Computed values

## Ni3Rh3Ir2 (space group C2/m, no. 12)
DFT (r2SCAN) results
mean Ni Bader volume: 10.3 Å3
mean Rh Bader volume: 13.7 Å3
mean Ir Bader volume: 15.3 Å3

## FePd7 (space group I4/mmm)
DFT (r2SCAN) results
remark: metallic, and in good metals electrons carry most of the heat
B/G ratio: 2.81
longitudinal wave velocity: 4.90 km s⁻¹
transverse speed of sound: 2.41 km s⁻¹
mean sound velocity v_m: 2.71 km s⁻¹
T_D: 329 K
minimum lattice thermal conductivity κ_min: 0.90 W/m-K

## ZrGaAl (space group Pnma)
DFT (r2SCAN) results
E_form: -0.64 eV/atom

## Tl3YU2Te6 (space group C2/m)
r2SCAN+rVV10 results
effective mass of holes at 5° to the bc-plane normal: 12 m₀
hole effective mass along the b axis: 16 m₀
hole effective mass m_h* at 5° from [001]: 32 m₀

## CrFe3As4 (space group Pm, no. 6)
DFT (r2SCAN) results
E_form: -0.13 eV/atom

## Sr7La (space group Fm-3m, no. 225)
DFT (r2SCAN) results
elastic constant C11: 18.3 GPa
elastic constant C12: 11.1 GPa
elastic constant C44: 14.1 GPa

## Mg2Ga2Al3 (space group Cmmm, no. 65)
DFT (r2SCAN) results
imaginary part of the interband dielectric function at 3 eV: 9.3
imaginary part of the interband dielectric function at 5 eV: 2.0

## Pd4Cu2Au5 (space group C2/m, no. 12)
DFT (r2SCAN) results
imaginary part of the interband dielectric function at 0.5 eV: 39
imaginary part of the interband dielectric function at 0.75 eV: 29
imaginary part of the interband dielectric function at 1 eV: 29
imaginary part of the interband dielectric function at 1.25 eV: 26
imaginary part of the interband dielectric function at 1.5 eV: 22
imaginary part of the interband dielectric function at 2 eV: 16

## ScRu2 (space group P63/mmc)
DFT (r2SCAN) results
CIELAB lightness L*: 84
CIE a*: 1
CIELAB b* (+ yellow, − blue): 3
C*: 3

## SrAgAsO4 (space group Cmcm, no. 63)
DFT (r2SCAN) results
r²SCAN energy gap without spin-orbit interaction: 1.93 eV

## CaAuF4 (space group I4/mcm, no. 140)
DFT (r2SCAN) results
Néel point: 18 K
mean-field ordering temperature: 27 K
T_CW: -28 K
bandwidth of spin-wave excitations: 14 meV
spin-wave velocity along the fastest direction: 12 km s⁻¹
velocity of the slowest spin waves: 5.9 km s⁻¹

## La3CoSn2 (space group Pnma, no. 62)
DFT (r2SCAN) results
μ_Co: 1.57 Bohr magnetons

## Ag2AsPSe4 (space group P1, no. 1)
r2SCAN+rVV10 shifted to the HSE06 gap results
refractive index in the long-wavelength limit: 2.86
ε_∞: 8.17
n at 589 nm: 3.30
Δn (long-wavelength limit): 0.298
589 nm birefringence: 0.490
energy at which direct absorption first reaches 1 per micrometre: 2.35 eV

## SrNiIrAs2 (space group I-4m2, no. 119)
DFT (r2SCAN) results
μ_Ni: 0.59 Bohr magnetons
μ_Ir: 0.26 Bohr magnetons

## SrMg4Sn2 (space group P42/mnm, no. 136)
DFT (r2SCAN) results
unscreened free-carrier plasma energy ħω_p: 2.88 eV
minimum principal-axis bare plasma energy ħω_p,min: 2.57 eV
lowest plasmon energy ħω_pl: 11.75 eV
solar absorptivity of the opaque material: 42 %
light transmittance τ_v of a 10 nm layer: 16 %
hyperbolic bandwidth: 0.00 eV

## Ba2SeS (space group R3m, no. 160)
r2SCAN+rVV10 shifted to the HSE06 gap results
n_o(589 nm): 2.24
refractive index along the c axis at 589 nm: 2.33

## Ca3PtAu3 (space group C2/m)
DFT (r2SCAN) results
calcium 3d density of states at the Fermi energy per eV per calcium atom: 0.26
platinum 5d density of states at the Fermi energy per eV per platinum atom: 0.17
gold 5d density of states at the Fermi energy per eV per gold atom: 0.039

## RuSe2 (space group Pa-3, no. 205)
DFT (r2SCAN) results
energy spacing of the two uppermost valence bands: 0.00 eV

## PbSn3Cl8 (space group Pm-3m)
r2SCAN+rVV10 results
electric field gradient (EFG) V_zz at lead nuclei: 0.00 ×10²¹ V/m²
electric field gradient (EFG) V_zz at tin nuclei: -0.13 ×10²¹ V/m²
EFG asymmetry parameter η at the Sn site: 0.03
electric field gradient (EFG) V_zz at chlorine nuclei: -0.69 ×10²¹ V/m²
EFG asymmetry parameter η at the Cl site: 0.00
magnitude of e²qQ/h at the Cl site: 1.36 MHz

## AcScGeO5 (space group C2/c)
hybrid DFT (HSE06) results
calculated direct gap E_g^dir: 5.34 eV
calculated band gap with SOC: 5.33 eV
calculated minimum direct band gap with spin-orbit coupling: 5.33 eV

## HfRhIrSn (space group F-43m, no. 216)
DFT (r2SCAN) results
per-atom electron population of the occupied Hf(5d) states: 2.9
DOS-weighted average of E − E_F over occupied Hf 5d states: -3.79 eV
per-atom electron population of the occupied Rh(4d) states: 8.5
DOS-weighted average of E − E_F over occupied Rh 4d states: -3.09 eV
per-atom electron population of the occupied Ir(5d) states: 8.1
DOS-weighted average of E − E_F over occupied Ir 5d states: -3.51 eV

## PaCu4Al2 (space group I4/mmm, no. 139)
DFT (r2SCAN) results
volume: 14.7 Å^3/atom

## ScZr5 (space group Amm2)
DFT (r2SCAN) results
D(E_F): 0.70 per eV per atom

## C6H17NO2P2 (space group P-1, no. 2)
r2SCAN+rVV10 results
mean C Bader volume: 11.6 Å3
mean H Bader volume: 6.0 Å3
mean P Bader volume: 4.9 Å3
mean O Bader volume: 19.0 Å3
mean N Bader volume: 12.6 Å3